* RuPdAl2 (space group P4/mmm, no. 123): r2SCAN V_zz at the Ru nucleus 0.01 ×10²¹ V/m², V_zz at the Pd nucleus 6.65 ×10²¹ V/m², quadrupole asymmetry parameter for palladium 0.00, magnitude of C_Q(Pd) 106 MHz, maximum palladium nuclear quadrupole resonance (NQR) frequency 31.8 MHz, V_zz at the Al nucleus 1.37 ×10²¹ V/m²
* CrGeON (space group P4/nmm, no. 129): r2SCAN+rVV10 V_zz at the N nucleus -0.66 ×10²¹ V/m², quadrupole asymmetry parameter for nitrogen 0.00, magnitude of C_Q(N) 0.326 MHz, maximum nitrogen nuclear quadrupole resonance (NQR) frequency 0.244 MHz
* ZrCuIn (space group P-62m): r2SCAN V_zz at the Zr nucleus -7.72 ×10²¹ V/m², quadrupole asymmetry parameter for zirconium 0.51, magnitude of C_Q(Zr) 32.8 MHz, maximum zirconium nuclear quadrupole resonance (NQR) frequency 9.42 MHz, V_zz at the In nucleus 5.61 ×10²¹ V/m², quadrupole asymmetry parameter for indium 0.91
* Mn14FeCo (space group P4/mmm): r2SCAN V_zz at the Fe nucleus -9.30 ×10²¹ V/m², quadrupole asymmetry parameter for iron 0.00, V_zz at the Co nucleus -0.72 ×10²¹ V/m², quadrupole asymmetry parameter for cobalt 0.00, magnitude of C_Q(Co) 7.28 MHz, maximum cobalt nuclear quadrupole resonance (NQR) frequency 1.56 MHz